DFT results

Mo–C6H6 bond cleavage in adsorbed Mo(C6H6), giving Mo* + C6H6*, on Mo(321) / rev-vdW-DF2 / Mo-C distance in the transition state (breaking bond) 3.78 Å / magnitude of the transition state's imaginary frequency (rigid slab) 63 cm-1 / net Bader charge on the adsorbate in the transition state -1.05 e